Simulation summary

CaLa2HfO6 (#148) by HSE06 -> calculated Eg (direct) 6.13 eV, mass density 6.64 g/cm³, energy above the lowest-energy combination of other phases 43 meV per atom